DFT results

| Crystal | Space group | Functional | Result |
|---|---|---|---|
| PuCuZnP2 | P3m1 | DFT-r2SCAN | sizes of spin moments (with spin-orbit coupling, Pu) 4.54 μB |
| Li6Eu5Sn9 | Cmcm | DFT-r2SCAN | sizes of spin moments (with spin-orbit coupling, Eu) 6.84 μB; net spin moment (with spin-orbit coupling) 7.22 μB per formula unit |
| FeCm2SbO7 | Imma | r²SCAN+U | sizes of spin moments (with spin-orbit coupling, Fe) 4.03 μB; sizes of spin moments (with spin-orbit coupling, Cm) 6.12 μB |
| MgNi2WO6 | R3 | r²SCAN+U | sizes of spin moments (with spin-orbit coupling, Ni) 1.67 μB |